{"compound": "C-type yttria", "system": "(Si_Y–N_O) defect complex, charge +1, C1 symmetry, local vibrational mode: the 3rd highest of 5, shared by the defect's Si and N", "method": "DFT (r2SCAN)", "remark": "its lab check passed, but had no case like this", "harmonic wavenumber [cm-1]": 757, "harmonic wavenumber (³⁰Si in place of ²⁸Si at the defect's Si) [cm-1]": 747, "harmonic wavenumber (¹⁵N in place of ¹⁴N at the defect's N) [cm-1]": 754, "harmonic wavenumber (¹⁸O in place of ¹⁶O at an O 1.69 Å from the defect's Si) [cm-1]": 738}